With GGA-PBEsol, we obtain for the (001) surface plane of TaNb2C3 (space group Immm) (4.8 Å thick film) an E_vac − E_F of 3.88 eV.

With MACE-MPA-0 (machine-learned potential), we obtain for SnPb3S4 (space group Pm-3m) an E_f of -0.50 eV atom⁻¹.

Calculations on Hf4S5Se2Te (space group Cm) with PET-MAD-S 1.6 (machine-learned potential) yield a B_0 of 44 GPa.

With GGA-PBE, we obtain for Be3ZnSSe3 (space group R3m) an a of 7.411 Å, a c-axis lattice parameter of 9.102 Å, a density of 4.158 g/cm^3, a mean nearest-neighbor separation of 2.220 Å and an average distance from Se to its 4 nearest neighbors of 2.296 Å.

With PET-OMat-S (machine-learned potential), we obtain for Al6AsP5 (space group Cm) a Voigt–Reuss–Hill shear modulus of 45.77 GPa, an isotropic Young's modulus in the Voigt–Reuss–Hill (VRH) scheme of 115.3 GPa, a highest Gamma-point phonon wavenumber of the calculated cell of 426.9 1/cm, a formation energy referenced to the F-43m phases of AlP and AlAs of 2.323 meV per atom, a ν (Hill average) of 0.260 and a Vickers hardness (empirical model) of 6.911 GPa.

With r²SCAN, we obtain for CaMg4Y (space group F-43m) a DOS near E_F (about ±0.4 eV) of 0.710 states/eV per atom.

Calculations on the (010) surface of SnSi2Ge3 (space group Cm) (8.1 Å film, hydrogen-capped) with GGA-PBEsol yield an electron affinity of 3.46 eV.

With GGA-PBEsol, we obtain for Mo substituting for As in NbAsO5 (space group P4/nmm) (1 in 4) (remark: doubtful: the moment doesn't fit the electron count, so bands are partly filled on this k-mesh) a total spin moment per cell of 0.555 Bohr magnetons and a largest atomic spin magnetic moment of 0.215 Bohr magnetons.

With LDA, we obtain for the (100) surface plane of Mo2CSi (space group Pmn2_1) (4.5 Å thick film) an E_vac − E_F of 4.62 eV.

Calculations on an In_Ta center in TaWS4 (space group P-6m2) (site fraction 1/4) with PBE+D3(BJ) yield an a of 3.257 Å, a c-axis lattice parameter of 12.06 Å, a mean dopant–neighbour distance over the 6 closest atoms of 2.570 Å and a ΔV/V (per-atom volumes) of 2.098 %.

Calculations on the (100) surface plane of β-GaAlO3 (space group C2/m) (17.7 Å thick film) with GGA-PBE yield an E_vac − E_VBM of 6.82 eV.

Calculations on the (11-20) surface plane of Nb2CO (space group P-6m2) (7.5 Å thick film) with GGA-PBE yield a surface energy σ of 2.48 J m-2.

Calculations on the (010) surface plane of Y2GaSn2As (space group Amm2) (6.6 Å thick film) with MACE-MPA-0 (machine-learned potential) yield a surface energy σ of 0.81 J m-2.

Calculations on the (110) surface of fluorite-type Al2Cu (space group Fm-3m) (6.1 Å film) with GGA-PBEsol yield a computed band gap of 0.00 eV. When bulk Al2Cu (Al2Cu type, I4/mcm) is measured, the band gap is 0 eV (a metal, no gap).

With MACE-MPA-0 (machine-learned potential), we obtain for a neutral Ge interstitial in Si3Ge5 (space group P-43m) (32-atom cell, Si-rich) an E_f of 2.77 eV.

Calculations on yttrium oxyiodide (space group P4/nmm) with PBE+D3(BJ) yield a Voigt–Reuss–Hill shear modulus of 25.15 GPa, an isotropic Young's modulus in the Voigt–Reuss–Hill (VRH) scheme of 61.23 GPa, a C11 of 131.6 GPa, a C12 of 29.35 GPa, a C13 of 12.75 GPa and a C33 of 31.26 GPa.